DFT results

Crystal; Symmetry; Theory; Calculated G0W0 band gap without excitonic effects [eV]
tetragonal HgNa₂SiS₄; I4̄, #82; G0W0 from r2SCAN, before the exciton; 3.82
AgZnVO4; I-4; G0W0 from r2SCAN, before the exciton; 4.18
triclinic Al₃In₂K₂F₁₃; P1̄, #2; G0W0 from r2SCAN, before the exciton; 4.36
orthorhombic In₃LuSr₂O₈; Pmn2₁, #31; G0W0 from r2SCAN, before the exciton; 4.38